DFT results

La2CoNiGa (Imm2, orthorhombic); DFT (r2SCAN); largest atomic moment: 1.43 μB; magnetisation: 0.16 T; size of the spin polarisation at Fermi level: 26 %; lead of parallel spins over the best other order: 7.1 meV per magnetic atom
HgPb5Bi2 (Pmm2, orthorhombic); r²SCAN+rVV10; volume: 30.5 Å³/atom
WRePt (P-6m2, hexagonal); DFT (PBEsol); volume: 15.0 Å³/atom
LiY3SiSe6S (P21); r²SCAN+rVV10; formation energy: -1.73 eV/atom